DFT results

| crystal | method | theoretical min. direct gap [eV] | relative energy vs. the P63mc polymorph [meV/atom] | measured |
|---|---|---|---|---|
| B1 ZnS | HSE06 | 3.414 | 320.8 | ZnS (sphalerite, F-43m): band gap 3.6 eV (at Γ) |